Calculations on Hf2NbVO8F2 (Cm) with GGA-PBEsol (remark: doubtful) yield a mean electron mass of 1.62 m_e.